Calculated properties

C12H20Si2 (C2221, #20); r2SCAN+rVV10; mean Si Bader volume: 8.9 Å³; mean C Bader volume: 13.2 Å³; mean H Bader volume: 7.0 Å³
Y5O4(TeO3)2Br3 (C2/m, #12); r2SCAN meta-GGA; effective electron mass in the b direction: 0.48 m₀; electron effective mass at 2° from the normal to the ab plane: 1.4 m₀; effective mass mn* for electrons 2° away from the a axis: 21 m₀
Ba2Pt4AgZn3 (P-4m2); r2SCAN meta-GGA; Fermi-level DOS including spin-orbit effects: 0.22 per eV per atom
Bi3OsO8 (P-1, #2); r2SCAN meta-GGA; magnetic moment per atom: 0.00 μB/atom